First-principles data

CuAl3P2Te2 in P-4m2 by PBEsol => theoretical bandgap 0.52 eV
Al3Zn3Sb2AsSe3 in Cm by r2SCAN => effective mass of electrons 0.14 m₀
Zn4YCd in P6/mmm, in the unit cell of MgYZn4 by HISS => theoretical bandgap 0.00 eV
ScRbO2 in P63/mmc, pressurized to 6 GPa by HSE06 (remark: without LO-TO splitting) => highest optical phonon frequency at Γ 637 cm^-1
PtSiGe in Pmn21 by PBEsol => B_0 147 GPa
Zn2CdSSe2 in Cm, uniaxially strained by +3% along [100] by PET-OMAD-S (machine-learned potential) => E_strain 5.330 meV/atom, stress along the uniaxial loading direction (positive for tension) 2.476 GPa
TiNb4 in R-3m by PET-OMAD-S (machine-learned potential) => wavenumber of the lowest-lying optical phonon at the Brillouin zone centre (negative if imaginary) 115.5 cm^-1
FeMnB2 in Amm2, biaxial ε_∥ = +1.5%, (001) plane by PBEsol (remark: without LO-TO splitting) => highest optical phonon frequency at Γ 740 cm^-1
TlMgKF4 in I4mm by PBEsol => Debye temperature derived from elastic moduli 254.6 K
Ga2PdPtSr in I-4m2 by PBEsol (remark: without LO-TO splitting) => highest optical phonon frequency at Γ 213 cm^-1
SnZnAg2S4 in Pc, biaxial ε_∥ = +0.75%, (001) plane by PBEsol => E_strain 0.691 meV/atom, ⟨σ_∥⟩ (tension positive) 0.665 GPa
P2Se5 in Fdd2 by PET-OMat-S+D3(BJ) (machine-learned potential) => wavenumber of the lowest-lying optical phonon at the Brillouin zone centre (negative if imaginary) 11.82 cm^-1